DFT results

r2SCAN+rVV10 gives the band of the O-H stretch of OH bonded to Hf (one mode per cell) at the reacting site before the step O-H* + MoO2Cl2 → O-MoO2Cl* + HCl on a-HfO2 terminated by OH at an areal density of 6.7 nm⁻² (1.2 nm² surface cell) (remark: one small patch, and a learned potential made the glass) a mean length of the stretching bonds of 0.959 Å and a Cartesian force constant between the bond's two atoms (along the bond) of 50.8 eV/Å².

rev-vdW-DF2 predicts that an α-In2Se3-like In2S3 homobilayer in AcBbA BcCaB registry (bottom layer tetrahedral side up, top layer tetrahedral side down) (vertical pressure P_z = 4 GPa, site labels in bottom-up order, uppercase anions) (remark: not checked against measurements; a layer's own planes slip at some shifts, so it may keep its form only by symmetry) has an interlayer spacing between the facing atomic planes of 2.525 Å, an electrostatic potential step (vacuum above minus below) of 23.3 mV, an interlayer shear mode of rigid layers of 25.9 cm-1, an interlayer breathing mode of rigid layers of 44.1 cm-1 and a mean electrostatic potential at the upper layer's atoms minus the lower's of 25.6 mV.

r2SCAN ΔSCF gives interstitial Se in zinc-blende ZnSe in F-43m (charge 0, atom: Zn with 4 Se at 2.42 to 2.49 Å, 2.5 Å from the defect) (remark: such values missed their lab check, which had only other elements) a core-level Zn 2p binding-energy shift (relative to the perfect crystal) of -0.09 eV, an initial-state part of the Zn 2p shift (relative to the perfect crystal) of -0.09 eV and a final-state (screening) part of the Zn 2p shift (relative to the perfect crystal) of 0.00 eV.

HSE gives antimony-site tin (SnSb) in alpha-antimony telluride (chemical potentials referenced to the elemental phases) (remark: an unsure finite-size correction; not checked against measurements) a formation energy with Fermi level at valence band top (charge -1) of -0.21 eV.

GGA-PBEsol gives the band of the Si-H stretch of SiH2 bonded to two O (the lower in wavenumber of 2 such; one mode per cell) at the reacting site after the step O-H* + O-SiH2(NEt2)* → (O)2SiH2* + HNEt2 (earlier: SiH2(NEt2)2 binds at O-H and loses NEt2 as HNEt2) on a-InGaZnO4 terminated by OH at an areal density of 6.9 nm⁻² (1.2 nm² surface cell) (remark: such values missed their lab check in r2SCAN+rVV10; one small patch, and a learned potential made the glass; the product may have lower forms) a harmonic wavenumber of 2037 cm-1.

rev-vdW-DF2 predicts that the reaction TiF4* → TiF3* + F* on Si-terminated C54-TiSi2(111) precovered with 8.8 CH3 per nm² (1.36 nm² cell) (remark: this method missed its lab check on clean surfaces' barriers; the surface itself rearranges; the layer rearranges into a higher form than its reference, and a lower one may exist; may include a further rebuilding of the surface; DFT didn't follow the whole path) has an activation barrier from the adsorbed reactant of 1.35 eV, an energy of the transition state relative to the gas-phase reactant of 1.06 eV and an energy of the transition state less that on the clean surface, both relative to the gas of 1.11 eV.

r2SCAN+rVV10//rev-vdW-DF2 gives SiH3 adsorbate on Co/Si-terminated CoSi(100) with a preadsorbed Me-amd density of 3.2 nm⁻² (1.56 nm² cell, Me-amd: N,N'-dimethylacetamidinate) (remark: the same calculation in rev-vdW-DF2 missed its lab check on clean surfaces; the layer has a lower arrangement that the search missed; the slab's lower magnetic state isn't used; the clean surface's cell may differ in width) a change in adsorption energy from the clean surface (positive if weaker) of 0.51 eV.

r2SCAN+rVV10 on r2SCAN geometries gives an Sn atom inserted into amorphous Ta3N5 (charge state +4, averaged over cells) (remark: not checked against measurements; a learned potential made the glass) a barrier to migrate 10 Å from its lowest site of 5.32 eV.

r2SCAN on HSE06 geometries predicts that Li on Ga's site next to O on N's site in wurtzite GaN in P63mc (charge 0, spin 1/2, about Cs symmetry, nucleus: Ga with 4 N at 1.94 to 1.95 Å, 4.38 Å from the atom with the most spin, mean of 2 alike) has a quadrupole coupling eQVzz/h of ⁶⁹Ga of 1.69 MHz and a net spin on the atom (in its Voronoi cell) of 0.001 electrons.

RPBE+D4 predicts that Ti diffusion along the coincidence interface of Ru(0001) with two sheets of graphene (cell matching 13:16, misorientation 13.9°, strain on graphene -1%/-1%) (remark: the same calculation in r2SCAN missed its lab check; an idealized interface; its electronic state is unsure; its dispersion energy is unsure) has an activation energy including any defect formation (along [2-1-10]) of 3.21 eV, an activation energy including any defect formation (along [01-10]) of 3.21 eV, an activation energy in the easiest direction minus the bulk's of -2.22 eV and an activation energy in the easiest direction minus the bulk's, plus the segregation energy of -2.86 eV.

ωB97M-V/SMD//B3LYP-D4 predicts that the second saddle point along the reaction path for Ga–As bond rupture by HF in water-solvated Ga(OH)2(H2O)-AsH2 (cluster model for GaAs) (2 further explicit waters, etchant at 1 mol/L, a path on which the metal first binds the new group; at this point: 3 H transfers) has a Ga-As Wiberg bond order (bond to the leaving group) of 0.80, an intrinsic atomic orbital charge on the central Ga of 1.18 e and an intrinsic atomic orbital charge on the leaving As of 0.11 e.

harmonic transition-state theory on optB88-vdW//rev-vdW-DF2 predicts that *Hf(NH)F → *HfNF + *H on the Hf/N-terminated HfN(100) facet (remark: the same calculation in rev-vdW-DF2 missed its lab check on barriers; the barrier may be too low, as DFT didn't follow the whole path) has a log10 of the forward rate constant in s⁻¹ (200 °C) of 1.1, a log10 of the forward rate constant in s⁻¹ (300 °C) of 3.1, a log10 of the forward rate constant in s⁻¹ (400 °C) of 4.6 and a log10 of the backward rate constant in s⁻¹ (300 °C, per site at unit coverages) of 4.8.

r2SCAN-D4//ωB97X-D3(BJ) gives the post-reactive complex in the gas-phase reaction of RhCl2I with HI to give RhClI2 and HCl (spin multiplicity 3) (remark: not checked against measurements) an enthalpy at 298 K relative to the separated reactants of -73.2 kJ/mol.

PBEsol on rescaled r2SCAN geometries gives the oxygen interstitial (O_i) in ZrSi2 (zirconium disilicide) in Cmcm (p(H2O) = p(H2) = 1 bar, assuming no compound formation) (remark: not checked against measurements) a log10 of the solubility in O atoms per host atom (100 °C) of -20.1, a log10 of the solubility in O atoms per host atom (400 °C) of -12.1 and a log10 of the solubility in O atoms per host atom (800 °C) of -8.3.

r²SCAN gives an O vacancy near the interface of GeO2 on Ge(111) (1.4 Å into the amorphous GeO2 from interface 1, at a site bonded to 2 Ge, Fermi level at the VBM of Ge, against O2 molecules) (remark: one site in one model; not checked against measurements) a formation energy (charge +2) of 5.19 eV and a formation energy (charge 0) of 3.09 eV.

ωB97X-D3(BJ) gives the exchange reaction Hf(C2H5)2F2(g) + Zn(C2H5)2(g) → Hf(C2H5)3F(g) + Zn(C2H5)F(g) a reaction entropy at 298 K and 1 bar of -14.0 J/(mol K) and a zero-point contribution to the reaction enthalpy of -1.8 kJ/mol.

r2SCAN on HSE06 geometries gives Co on Si's site in zinc-blende SiGe in F-43m (an ordered alloy, charge -1, spin 1, about Cs symmetry, nucleus: Co with 4 Ge at 2.36 to 2.41 Å, part of the defect and with the most spin) (remark: not checked against measurements) a quadrupole coupling eQVzz/h of ⁵⁹Co of 53.3 MHz.

ωB97M-V with measured sublimation enthalpies gives the reaction W(CO)6(g) + 6 N2O(g) → W(s) + 6 CO2(g) + 6 N2(g) (remark: this method missed its lab check) a reaction enthalpy at 298 K of -20.65 eV.

optB88-vdW//rev-vdW-DF2 gives the reaction Rh(CH2CHCH2)(CO)* → Rh(CH2CHCH2)* + CO* on Rh(100) (remark: the same calculation in rev-vdW-DF2 missed its lab check) an activation barrier from the adsorbed reactant of 0.23 eV.

optB88-vdW//rev-vdW-DF2 gives the elementary step *SiFI2 → *SiFI + *I on the Ni/Si-terminated (010) facet of NiSi in the cell setting with b < a < c (remark: the same calculation in rev-vdW-DF2 missed its lab check) an activation barrier from the adsorbed reactant of 0.08 eV.

rev-vdW-DF2 predicts that the band of the bend of CH bonded to two C and Ru (the 6th highest in wavenumber of 7 such; one mode per cell) at the reacting site after the step Ru(chd)(CO)3 → Ru(chd)(CO)2* + CO (chd = 1,3-cyclohexadiene) on hydroxylated α-Al2O3(0001) (15.3 bridging OH/nm²) (1.4 nm² surface cell) (remark: such values missed their lab check in r2SCAN+rVV10; the product may have lower forms) has a harmonic wavenumber of 895 cm-1.

PBEsol on HSE06 geometries predicts that a lithium–nitrogen defect pair (LiMg–NO) in rock-salt magnesium oxide (charge -1, spin 1/2, about C4v symmetry, nucleus: N with 5 Mg at 2.10 to 2.14 Å and 1 Li at 2.23 Å, part of the defect and with the most spin) has an isotropic ¹⁴N hyperfine coupling a of 14.2 MHz, an axial ¹⁴N hyperfine coupling b (A∥ = a + 2b) of 32.8 MHz, a quadrupole coupling eQVzz/h of ¹⁴N of 6.37 MHz and a net spin on the atom (in its Voronoi cell) of 0.730 electrons.

rev-vdW-DF2 gives the reaction Al(EtCp)I* → Al(EtCp)* + I* on Al-terminated NiAl(100) (remark: this method puts whole depositions too far uphill; an adsorbate's ring lies on the surface, and has nearly left its metal) a reaction energy (each species adsorbed separately) of -0.33 eV.

LAK on r2SCAN geometries gives an O atom (bonded to 2 In and 2 Ga; 3.79 Å from the defect) at an O vacancy with one H 3.0 Å away (charge -1; as H on metal; the missing O was bonded to 3 Ga; the metals nearest to the vacant site are Ga at 1.4 Å, Ga at 1.7 Å, Ga at 2.2 Å, Ga at 3.5 Å and Ga at 3.5 Å) in a-InGaO (In:Ga = 1:5) (remark: such values missed their lab check; a learned potential made the glass; metals trap two of the electrons, and in HSE06 such forms are almost never as stable as charge +1; includes a lasting rearrangement of the glass) a quadrupole coupling C_Q of ¹⁷O of 2.76 MHz.

r2SCAN+rVV10 predicts that the reaction Hf-O + NH3 → Hf-NH2 + H-O of one molecule with one Hf-O bond in non-crystalline Hf2Si2O5N2 (at one 1.89 Å bond picked as typical, with the attacked Hf bonded to 3 O and 2 N, and the leaving O to 1 Si and 1 Hf at an angle of 157° to the bond, in the product) (remark: a learned potential made the glass; the attacked bond doesn't fully break) has a Bader charge of the attacked Hf of 2.53 e, a Bader charge of the leaving O of -1.48 e, a Bader charge of the molecule's N of -1.38 e and a Bader charge of the transferred H of 0.69 e.

r²SCAN gives an O vacancy with added H and F near the interface of monoclinic HfO2(001) on amorphous SiO2 (0.2 Å from interface 1 in m-HfO2) (remark: one site in one model; this method missed its lab check) a O-H bond length (charge state +2) of 0.980 Å, a harmonic O-H stretch wavenumber (charge state +2) of 3451 cm-1, an anharmonic O-H stretch wavenumber (charge state +2) of 3193 cm-1, a harmonic O-D stretch wavenumber (charge state +2) of 2512 cm-1 and an anharmonic O-D stretch wavenumber (charge state +2) of 2377 cm-1.

r2SCAN on HSE06 geometries predicts that silicon-site molybdenum (MoSi) in 4H-silicon carbide in P6_3mc (4H polytype, charge -1, spin 3/2, on the quasi-cubic site of Si, about Cs symmetry, nucleus: Si with 4 C at 1.85 to 1.89 Å, 3.11 Å from the atom with the most spin, mean of 2 alike) (remark: the isotropic part lacks core polarization) has an isotropic ²⁹Si hyperfine coupling a of -27.8 MHz and an axial ²⁹Si hyperfine coupling b (A∥ = a + 2b) of -1.03 MHz.

DD-PBE0 on HSE06 geometries predicts that gallium-site platinum (PtGa) in zinc-blende gallium arsenide in F-43m (charge 0, spin 3/2, about Td symmetry, nucleus: Ga with 4 As at 2.45 Å, 6.94 Å from the atom with the most spin, mean of 12 alike) (remark: the ground state is unsure) has a net spin on the atom (in its Voronoi cell) of 0.000 electrons.

r2SCAN-D4//ωB97X-D3(BJ) predicts that the reaction ReCl5(g) + SiH2Cl2(g) → Re(SiHCl2)Cl4(g) + HCl(g) (remark: not checked against measurements; strong spin-orbit coupling is left out; an atom bridges the metal and another atom in the product) has a reaction enthalpy at 298 K of 46.1 kJ/mol.

PBEsol + non-self-consistent spin-orbit coupling on rescaled r2SCAN geometries predicts that a freestanding 1.41 nm (100) film of Mo3Si (trimolybdenum silicide) in Pm-3n (11-atomic-layer slab, Mo/Si termination on both surfaces, T = 300 K, transport along the higher-conductivity in-plane <100> direction) (remark: not checked against measurements) has a ballistic conductance per width (Fermi level shifted by -0.2 eV) of 11.0 G₀/nm, a ballistic conductance per width (Fermi level shifted by -0.1 eV) of 12.4 G₀/nm, a ballistic conductance per width (Fermi level shifted by +0.1 eV) of 13.0 G₀/nm and a ballistic conductance per width (Fermi level shifted by +0.2 eV) of 12.8 G₀/nm.

harmonic transition-state theory on optB88-vdW//rev-vdW-DF2 predicts that the reaction Sc(Me-amd)Cp2* → Sc(Me-amd)(Cp)* + (Cp)* on Sc/Si-terminated ScSi(010) (axes c < a < b) (Me-amd: N,N'-dimethylacetamidinate) (remark: the same calculation in rev-vdW-DF2 missed its lab check on barriers; an adsorbate's ring lies on the surface, and has nearly left its metal) has a log10 of the forward rate constant in s⁻¹ (200 °C) of 12.7, a log10 of the forward rate constant in s⁻¹ (300 °C) of 12.8 and a log10 of the forward rate constant in s⁻¹ (400 °C) of 12.9.

PBEsol ΔSCF on r2SCAN+rVV10 geometries gives a C atom (in C4H12N2P; bonded to 3 H and N; one of 4 alike) of the adsorbed product of the step O-H* + P(NMe2)3 → O-P(NMe2)2* + HNMe2 on α-cristobalite SiO2(101) surface with 4.9 single silanol groups per nm² (adsorbed at an areal density of 0.61/nm²) (remark: not checked against measurements; the product may have lower forms) a core-level C 1s binding-energy shift (relative to C bonded to 3 H and N in gaseous P(NMe2)3) of 0.51 eV.